DFT results

Co4Cu [#166], (10-11) facet, film 4.2 angstroms in thickness / GGA-PBEsol / net spin moment 1.42 μB/atom
CrHf2Si2 [#127], (100) facet, film 16.0 angstroms in thickness / r²SCAN / net spin moment 0.45 μB/atom
Co3GaY4 [#25] / HSEsol / net spin moment 0.30 μB/atom
EuRhSi3 [#107], (100) facet, film 6.2 angstroms in thickness / r²SCAN / net spin moment 1.38 μB/atom
Co3CsO6 [#12], (100) facet, film 9.4 angstroms in thickness / r²SCAN / net spin moment 0.20 μB/atom
CrCuO3SSr2 [#129], (100) facet, film 5.8 angstroms in thickness / r2SCAN+rVV10 / net spin moment 0.38 μB/atom
Mn2NiPt6 [#69] / GGA-PBEsol (remark: not the ground state) / net spin moment 0.92 μB/atom
Co3NiV2 [#5] / GGA-PBEsol / net spin moment 0.25 μB/atom